{"formula": "Ba₃FeBi₂O₉", "sg": "P3̄m1", "case": "at 6 GPa", "xc": "DFT (PBEsol)", "magnetic moment [Bohr magnetons per atom]": 0.23}
{"formula": "MnRh", "sg": "Pm3̄m", "xc": "MS2", "magnetic moment [Bohr magnetons per atom]": 2.05}
{"formula": "CoPd₇", "sg": "Fm3̄m", "xc": "LDA (VWN)", "remark": "doubtful", "magnetic moment [Bohr magnetons per atom]": 0.52}
{"formula": "VFe₃", "sg": "Pm3̄m", "xc": "DFT (PBEsol)", "remark": "doubtful", "magnetic moment [Bohr magnetons per atom]": 0.67}
{"formula": "CaIrMnSi₂", "sg": "I4̄m2", "xc": "vdW-DF-cx", "magnetic moment [Bohr magnetons per atom]": 0.47}
{"formula": "Ti₂Al₅Ag", "sg": "Amm2", "xc": "r2SCAN meta-GGA", "magnetic moment [Bohr magnetons per atom]": 0.09}
{"formula": "CoMn₂Ni", "sg": "P4/mmm", "case": "on the lattice of CoPt2Ni", "xc": "HSE06 hybrid DFT", "magnetic moment [Bohr magnetons per atom]": 2.67}
{"formula": "CuV₂Te₄", "sg": "C2/m", "xc": "r2SCAN+rVV10", "magnetic moment [Bohr magnetons per atom]": 0.55}
{"formula": "Sc₃VO₄Cl₄", "sg": "Fmm2", "xc": "rev-vdW-DF2+U", "magnetic moment [Bohr magnetons per atom]": 0.17}
{"formula": "Er2ScInO", "sg": "P4/mmm", "xc": "HSE06 hybrid DFT", "magnetic moment [Bohr magnetons per atom]": 1.29}
{"formula": "Cs₂SrMnI₂Br₄", "sg": "I4/mmm", "xc": "LDA (VWN)", "magnetic moment [Bohr magnetons per atom]": 0.50}
{"formula": "TiVS₂Te₂", "sg": "P6̄m2", "xc": "optB88-vdW", "magnetic moment [Bohr magnetons per atom]": 0.17}